Simulation summary

[r2SCAN] Y3RhPt (P21/c): states at the Fermi level = 0.70 per eV per atom